[DFT-r2SCAN] CsMgAs (P4/nmm): temperature coefficient of the conduction band edge at 300 K (fixed lattice) = -0.03 meV/K, ZPR_c at fixed lattice constants = -23 meV, phonon-induced CBM shift at T = 300 K in a fixed cell = -26 meV
[DFT-r2SCAN] MgCdTe2 (R3m): valence band edge slope dE_v/dT at 300 K with fixed lattice parameters = 0.30 meV/K, shift of the valence band top due to zero-point vibrations in a fixed cell = 36 meV, VBM renormalization at 300 K without thermal expansion = 108 meV
[DFT-r2SCAN] Sr3Al4O9 (P-1): valence band edge slope dE_v/dT at 300 K with fixed lattice parameters = 0.80 meV/K, shift of the valence band top due to zero-point vibrations in a fixed cell = 455 meV, VBM renormalization at 300 K without thermal expansion = 608 meV
[DFT-r2SCAN] GeSiO4 (P3121): temperature coefficient of the conduction band edge at 300 K (fixed lattice) = -0.52 meV/K, ZPR_c at fixed lattice constants = -248 meV, phonon-induced CBM shift at T = 300 K in a fixed cell = -342 meV
[DFT-r2SCAN] chalcopyrite GaAlAs2: temperature coefficient of the conduction band edge at 300 K (fixed lattice) = -0.22 meV/K, ZPR_c at fixed lattice constants = -35 meV, phonon-induced CBM shift at T = 300 K in a fixed cell = -81 meV
[DFT-r2SCAN] Zn8TeSe7 (F-43m): valence band edge slope dE_v/dT at 300 K with fixed lattice parameters = 0.17 meV/K, shift of the valence band top due to zero-point vibrations in a fixed cell = 35 meV, VBM renormalization at 300 K without thermal expansion = 72 meV
[DFT-r2SCAN] YAlO3 (Pnma): valence band edge slope dE_v/dT at 300 K with fixed lattice parameters = 0.30 meV/K, shift of the valence band top due to zero-point vibrations in a fixed cell = 293 meV, VBM renormalization at 300 K without thermal expansion = 333 meV
[DFT-r2SCAN] α-Al4SiC4: temperature coefficient of the conduction band edge at 300 K (fixed lattice) = -0.16 meV/K, ZPR_c at fixed lattice constants = -100 meV, phonon-induced CBM shift at T = 300 K in a fixed cell = -123 meV
[DFT-r2SCAN] GeSi3O8 (P3221): valence band edge slope dE_v/dT at 300 K with fixed lattice parameters = 0.48 meV/K, shift of the valence band top due to zero-point vibrations in a fixed cell = 456 meV, VBM renormalization at 300 K without thermal expansion = 542 meV
[DFT-r2SCAN] BaCuScTe3 (Cmcm): temperature coefficient of the conduction band edge at 300 K (fixed lattice) = -0.08 meV/K, ZPR_c at fixed lattice constants = -28 meV, phonon-induced CBM shift at T = 300 K in a fixed cell = -44 meV
[DFT-r2SCAN] Ga2Te5 (I4/m): valence band edge slope dE_v/dT at 300 K with fixed lattice parameters = 0.22 meV/K, shift of the valence band top due to zero-point vibrations in a fixed cell = 23 meV, VBM renormalization at 300 K without thermal expansion = 76 meV
[DFT-r2SCAN] MgZn2N2 (P-3m1): valence band edge slope dE_v/dT at 300 K with fixed lattice parameters = 0.10 meV/K, shift of the valence band top due to zero-point vibrations in a fixed cell = 94 meV, VBM renormalization at 300 K without thermal expansion = 106 meV
[DFT-r2SCAN] C (Fd-3m): valence band edge slope dE_v/dT at 300 K with fixed lattice parameters = 0.02 meV/K, shift of the valence band top due to zero-point vibrations in a fixed cell = 135 meV, VBM renormalization at 300 K without thermal expansion = 136 meV
[DFT-r2SCAN] MgB4 (Pnma): temperature coefficient of the conduction band edge at 300 K (fixed lattice) = -0.16 meV/K, ZPR_c at fixed lattice constants = -84 meV, phonon-induced CBM shift at T = 300 K in a fixed cell = -111 meV
[DFT-r2SCAN] Ruddlesden-Popper Ba2ZrO4: temperature coefficient of the conduction band edge at 300 K (fixed lattice) = -0.05 meV/K, ZPR_c at fixed lattice constants = -146 meV, phonon-induced CBM shift at T = 300 K in a fixed cell = -151 meV
[DFT-r2SCAN] 3R-MoTe2 (R3m): temperature coefficient of the conduction band edge at 300 K (fixed lattice) = -0.20 meV/K, ZPR_c at fixed lattice constants = -23 meV, phonon-induced CBM shift at T = 300 K in a fixed cell = -67 meV